DFT results

| Compound | Symmetry | System | Method | Remark | Result |
|---|---|---|---|---|---|
| Ga–Ge pair (neutral atoms, isolated) | - | lowest electronic state found, spin-unrestricted | scalar-relativistic r²SCAN | - | N↑ − N↓ at 0.25 Å separation 1; N↑ − N↓ at 0.3 Å separation 1; N↑ − N↓ at 0.35 Å separation 1; N↑ − N↓ at 0.4 Å separation 1; N↑ − N↓ at 0.45 Å separation 5; N↑ − N↓ at 0.5 Å separation 1 |
| additional Rh atom dissolved in a-SiC:H (42% H) | - | charge +3, Fermi level at mid-gap, mean over cells' lowest sites | r²SCAN+rVV10 on r²SCAN geometries | not checked against measurements; the glass is a bond-switching model; charge or spin leaves the guest in some cells | formation energy in the Rh-rich limit (bulk Rh reference) 5.52 eV; solution energy (atomic Rh reference) -0.26 eV |
| clean Ru(0001) | - | band of the symmetric Ru-N stretch of NH bonded to N and two Ru (mixed with the skeletal bend at NH bonded to N and two Ru; skeletal bend at Ru bonded to N and 9 Ru; one mode per cell) at the reacting site after the step N2H4 → NHNH2* + H* (N2H4 dissociates at a bond to H), 1.0 nm² cell | PBEsol | not checked against measurements; the product may have lower forms | infrared intensity per cell for polarization perpendicular to the surface 0.3 km/mol |
| substitutional nitrogen impurity (N_O) in an amorphous oxide of In and Zn in the atomic ratio 1:1 | - | at an O site originally bonded to Zn at 1.96 Å, In at 2.02 Å, In at 2.14 Å | DD-PBE0 | a learned potential made the glass; not checked against measurements, and a related check on crystals missed; a single hole may be bound too weakly; one site in one model | effective U of the defect 0.37 eV |
| gaseous IrMe(CO)2 | - | name: dicarbonyl(methyl)iridium | ωB97X-D3(BJ) | - | Hirshfeld atomic charge of Ir 0.15 e; sum of Hirshfeld atomic charges over the CH3 ligand -0.16 e; lowest Hirshfeld charge on any carbonyl ligand -0.01 e; maximum Hirshfeld partial charge among the CO ligands 0.01 e |
| reaction Si$_2$H$_5$Cl(g) → SiH$_3$SiHCl(g) + H(g) | - | parent molecule: chlorodisilane | ωB97M-V//ωB97X-D3(BJ) | not checked against measurements | dissociation energy at 0 K 3.77 eV |
| TiN (100), bare | - | reaction [C4H9O3P]H* + HfCl4 → [C4H9O3P]HfCl3* + HCl at a full inhibitor layer of butylphosphonic acid (bound by BuPO3H2 → PC4H10O3* + ½ H2; 5.6 per nm²), 1.78 nm² cell | rev-vdW-DF2//r²SCAN+rVV10 | not checked against measurements; from a constrained structure, not a true saddle | transition-state energy relative to the separated reactants 4.87 eV |
| reaction BCl$_3$(NH$_3$)(g) → BCl$_2$(NH$_3$)(g) + Cl(g) | - | - | r²SCAN-D4//ωB97X-D3(BJ) | not checked against measurements | dissociation energy at 0 K 4.80 eV |
| homogeneous gas reaction in which TiI4 and Si2H6 swap ligands to yield TiHI3 and SiH3SiH2I | - | - | ωB97X-D3(BJ) | - | d(Ti–H) of the new bond in the first product 1.65 Å; Mayer bond order of the new Ti-H bond in the first product 0.97; Ti Hirshfeld charge (first product) 0.24 e; length of the new silicon–iodine bond in the second reaction product 2.43 Å; second-product Mayer bond order for the newly created Si–I bond 1.12; q$_{Hirshfeld}$(Si) at the reaction site in the second product 0.19 e |
| c-In$_2$O$_3$ | - | substitutional Pd impurity at the In site (Pd$_\text{In}$), on the 8a site with 6 O neighbours at a mean 2.18 Å | r²SCAN with HSE06 band edges | a further charge may be stable | highest stable defect charge state 1 e; lowest stable defect charge state 0.00 e |
| gaseous Lu(OH)3 | - | name: trihydroxolutetium | ωB97M-V//ωB97X-D3(BJ) | - | Lu 6s character of the excess-electron orbital in the relaxed anion 46 %; Lu 5d character of the excess-electron orbital in the relaxed anion 11 %; contribution from outside the free atoms' occupied shells to the extra electron's orbital in the optimised anion 38 %; √⟨r²⟩ of the excess-electron orbital at the anion's equilibrium structure 2.9 Å |
| WCl$_5$ on fluorinated alpha-Al$_2$O$_3$(0001) with 15.3 bridge-bonded F per nm² | - | coverage 0.73 per nm², intact | ωB97M-V//r²SCAN+rVV10 | not checked against measurements | binding energy to the surface (negative if bound) -0.43 eV |
| Ar–Nb pair (neutral atoms, isolated) | - | lowest electronic state found, spin-unrestricted | scalar-relativistic r²SCAN | - | N↑ − N↓ at 0.25 Å separation 3; N↑ − N↓ at 0.3 Å separation 3; N↑ − N↓ at 0.35 Å separation 3; N↑ − N↓ at 0.4 Å separation 1; N↑ − N↓ at 0.45 Å separation 1; N↑ − N↓ at 0.5 Å separation 3 |
| a-In-Zn-O (cation ratio In:Zn = 2:1) | - | O atom (bonded to 2 In and 2 Zn; 3.99 Å from the defect) at an O vacancy (charge +2; the missing O was bonded to 3 In and 1 Zn; nearest metals Zn at 1.9 Å, In at 2.3 Å, In at 2.6 Å, In at 2.7 Å and In at 3.2 Å) | LAK on r²SCAN geometries | such values missed their lab check; a learned potential made the glass | ¹⁷O C_Q -2.12 MHz |
| amorphous phase of In-Ga-Zn-O with 4:1:1 cation stoichiometry | - | mean spectrum of 8 random O atoms, defect-free, quenched sample 2, 1 eV broadening, energy scale calibrated to ZnO's measured peak | r²SCAN with half a core hole | not checked against measurements; a learned potential made the glass | cross section at the 1st of 2 maxima in the O K-edge NEXAFS spectrum 0.91 Mb; O K-edge absorption cross section at the 2nd of 2 peaks 0.97 Mb |
| ZnGaInO$_4$ | #10 | pair made of a Zn antisite on the Ga site and an interstitial H atom (Zn$_\text{Ga}$–H$_\text{i}$), Ga and Zn ordered in rows, charge 0, Cs symmetry, local vibrational mode: the 2nd highest of 3, a bend or wag of H across its bond to O | r2SCAN | - | harmonic vibrational frequency 872 cm^-1 |